Calculated properties

harmonic transition-state theory on RPBE//rev-vdW-DF2 gives the reaction (CH3)2NNH2* → N(CH3)2* + NH2* on Ir(111) precovered with 3.1 acac per nm² (1.61 nm² cell, acac: acetylacetonate) (remark: the layer has a lower arrangement that the search missed; the layer rearranges into a higher form than its reference, and a lower one may exist; the search may have missed a lower arrangement of the layer; any barrier to entering the layer is left out; may be too fast, as any rise to the separated fragments isn't counted) a log10 of the reactive sticking coefficient at 300 °C, neglecting site blocking by the layer of -27.1. harmonic transition-state theory on r²SCAN+rVV10//rev-vdW-DF2 gives HCOOH(ads) → COOH(ads) + H(ads) on Mo(110) at a N(CH$_{3}$)$_{2}$ precoverage of 2.7 nm⁻² (surface cell area 1.12 nm²) (remark: the same calculation in rev-vdW-DF2 missed its lab check on clean surfaces' barriers; any barrier to entering the layer is left out) a log10 of the reactive sticking coefficient at 300 °C, neglecting site blocking by the layer of 0.0.